Calculated properties

We ran DFT (r2SCAN) on cubic ClNa in Fm-3m, No. 225 (shear plane (001), shear direction [110], remaining stresses zero) and found that its shortest Na–Cl bond length at peak stress among bonds present in the unstrained crystal is 2.78 angstrom and its d_max(Na–Cl) at peak stress over pairs that are neighbors at zero strain is 2.98 angstrom.